crystal  space group  theory  Vickers hardness (empirical estimate) [GPa]  longitudinal speed of sound in a polycrystal [km/s]  transverse speed of sound in a polycrystal [km/s]  elastic Debye temperature [K]
AlIn3PAsSb2  Cm  DFT (PBEsol)  3.698  4.058  2.181  235.8